We ran DFT (PBE) on Hf2Au (I4/mmm) and found that its average DOS within approximately ±0.2 eV of the Fermi level is 0.367 states/eV per atom and its average Fermi velocity is 4.873 10⁵ m/s. When Zr2RuN (P6_3/mmc, hexagonal) (lattice parameters set to Zr2RuC values) is calculated with AM05, the average DOS within approximately ±0.2 eV of the Fermi level is 0.418 states/eV per atom. When Li3Al2 (R-3m, rhombohedral) (lattice parameters set to Li3In2 values) is calculated with DFT (PBE), the average DOS within approximately ±0.2 eV of the Fermi level is 0.222 states/eV per atom. When titanium disulphide (I4_1/amd, tetragonal) is calculated with DFT (PBEsol) (remark: doubtful), the average DOS within approximately ±0.2 eV of the Fermi level is 0.255 states/eV per atom. When fluorite-type PtGa2 (Fm-3m) (+2.25% shear strain between [110] and [001]) is calculated with PBE+SOC, the average DOS within approximately ±0.2 eV of the Fermi level is 0.381 states/eV per atom and the average Fermi velocity is 10.03 10⁵ m/s. We ran DFT (PBEsol) on AgAl (P2/m) and found that its average DOS within approximately ±0.2 eV of the Fermi level is 0.330 states/eV per atom. When B1 zirconium(III) nitride (under 8 GPa) is calculated with DFT (PBE), the average DOS within approximately ±0.2 eV of the Fermi level is 0.323 states/eV per atom and the average Fermi velocity is 10.47 10⁵ m/s. When NiAgCu2 (P4/mmm, tetragonal) is calculated with DFT (PBEsol), the average DOS within approximately ±0.2 eV of the Fermi level is 0.533 states/eV per atom, the GH is 54.65 GPa, the E_Hill is 147.7 GPa, the elastic tensor component C11 is 209.8 GPa, the elastic tensor component C12 is 135.6 GPa and the elastic tensor component C13 is 151.6 GPa. When TaHf2C3 (P-3m1, trigonal) is calculated with DFT (PBE), the average DOS within approximately ±0.2 eV of the Fermi level is 0.232 states/eV per atom. We ran BLYP on AgIn (P-3m1) and found that its average DOS within approximately ±0.2 eV of the Fermi level is 0.345 states/eV per atom and its average Fermi velocity is 9.986 10⁵ m/s. When ordered Ta0.5Nb0.5N (P-3m1, trigonal) is calculated with AM05, the average DOS within approximately ±0.2 eV of the Fermi level is 0.185 states/eV per atom. When D019 Ti3Sn (P63/mmc) is calculated with r2SCAN+SOC, the average DOS within approximately ±0.2 eV of the Fermi level is 0.970 states/eV per atom.